ωB97M-V/SMD//B3LYP-D4 with 12 explicit outer waters plus a DLPNO-CCSD(T) correction found without them run on aqueous conversion of [Cu(C2H8N2)(H2O)]⁺ and C2H8N2 into [Cu(C2H8N2)2]⁺ and H2O, ligand, in any protonation state: ethylenediamine (remark: the same calculation in ωB97M-V/SMD missed its lab check; the method's mean absolute error on like measurements is 2.3 log units; a structure keeps a stray imaginary mode) finished: log10 of the complex formation constant at 25 °C = 6.8
ωB97M-V/SMD//B3LYP-D4 with 12 explicit outer waters plus a DLPNO-CCSD(T) correction found without them run on formation of [Ga(C2H3N)(H2O)5]³⁺ from [Ga(H2O)6]³⁺ and C2H3N in water with loss of H2O, ligand, in any protonation state: acetonitrile (remark: the same calculation in ωB97M-V/SMD missed its lab check; the method's mean absolute error on like measurements is 2.3 log units; a structure keeps a stray imaginary mode) finished: log10 of the complex formation constant at 25 °C = -3.5
r²SCAN-D4/SMD//B3LYP-D4 with no outer waters run on conversion of aqueous [Zn(H2O)6]²⁺ to [Zn(C6H4NO2)(H2O)4]⁺ with uptake of one C6H4NO2⁻ and loss of 2 H2O, ligand, in any protonation state: picolinate (remark: the same calculation in ωB97M-V/SMD missed its lab check; the method's mean absolute error on like measurements is 8.8 log units) finished: log10 of the complex formation constant at 25 °C = 11.8
ωB97M-V/SMD//B3LYP-D4 with 12 explicit outer waters run on formation of [Fe(C2H3N3)(H2O)5]³⁺ from [Fe(H2O)6]³⁺ and C2H3N3 in water with loss of H2O, ligand, in any protonation state: 1,2,4-triazole (remark: this method missed its lab check; the method's mean absolute error on like measurements is 1.8 log units) finished: log10 of the complex formation constant at 25 °C = -0.1, standard molar Gibbs energy of reaction at 25 °C = 0.8 kJ/mol
r²SCAN-D4/SMD//B3LYP-D4 with 12 explicit outer waters run on the aqueous equilibrium [FeCl3(H2O)3] + Cl⁻ ⇌ [FeCl4]⁻ + 3 H2O (remark: the same calculation in ωB97M-V/SMD missed its lab check; the method's mean absolute error on like measurements is 1.9 log units) finished: log10 of the complex formation constant at 25 °C = -4.8
r²SCAN-D4/SMD//B3LYP-D4 with no outer waters run on coordination of the NCS⁻ anion to [Cu(H2O)4]⁺ in water to yield neutral [Cu(NCS)(H2O)3] and release one H2O, ligand, in any protonation state: thiocyanate (remark: the same calculation in ωB97M-V/SMD missed its lab check; the method's mean absolute error on like measurements is 8.8 log units) finished: log10 of the complex formation constant at 25 °C = 12.3
r²SCAN-D4/SMD//B3LYP-D4 with no outer waters run on the aqueous equilibrium [Ca(H2O)9]²⁺ + HPO4²⁻ ⇌ [Ca(HPO4)(H2O)7] + 2 H2O, ligand, in any protonation state: phosphate (remark: the same calculation in ωB97M-V/SMD missed its lab check; the method's mean absolute error on like measurements is 8.8 log units) finished: log10 of the complex formation constant at 25 °C = 13.0
ωB97M-V/C-PCM//B3LYP-D4 with no outer waters run on aqueous equilibrium [SbCl3(H2O)] + Cl⁻ ⇌ [SbCl4(H2O)]⁻ (remark: the same calculation in ωB97M-V/SMD missed its lab check) finished: log10 of the complex formation constant at 25 °C = 4.3
DLPNO-CCSD(T)/CBS//B3LYP-D4 plus ωB97M-V/SMD solvation with no outer waters run on reaction [Ag(H2O)5]⁺ + C3H3N2⁻ ⇌ [Ag(C3H4N2)(OH)] + 4 H2O in aqueous solution, ligand, in any protonation state: imidazole (remark: the same calculation in ωB97M-V/SMD missed its lab check; the method's mean absolute error on like measurements is 9.5 log units; a structure keeps a stray imaginary mode) finished: log10 of the complex formation constant at 25 °C = 17.6
PBE0-D3(BJ)/SMD//B3LYP-D4 with no outer waters run on the aqueous equilibrium [Au(H2O)2]⁺ + C3H3N2⁻ ⇌ [Au(C3H4N2)(OH)] + H2O, ligand, in any protonation state: pyrazole (remark: the same calculation in ωB97M-V/SMD missed its lab check; the method's mean absolute error on like measurements is 8.8 log units) finished: log10 of the complex formation constant at 25 °C = 29.6
PBE0-D3(BJ)/SMD//B3LYP-D4 with no outer waters run on the aqueous equilibrium [In(H2O)6]³⁺ + SO3²⁻ ⇌ [In(SO3)(H2O)5]⁺ + H2O, ligand, in any protonation state: sulfite (remark: the same calculation in ωB97M-V/SMD missed its lab check; the method's mean absolute error on like measurements is 8.8 log units) finished: log10 of the complex formation constant at 25 °C = 24.1
DLPNO-CCSD(T)/CBS//B3LYP-D4 plus ωB97M-V/SMD solvation with no outer waters run on [Au(H2O)4]³⁺(aq) + C2H8N2(aq) ⇌ [Au(C2H8N2)(H2O)2]³⁺(aq) + 2 H2O, ligand, in any protonation state: ethylenediamine (remark: the same calculation in ωB97M-V/SMD missed its lab check; the method's mean absolute error on like measurements is 9.5 log units) finished: log10 of the complex formation constant at 25 °C = 52.0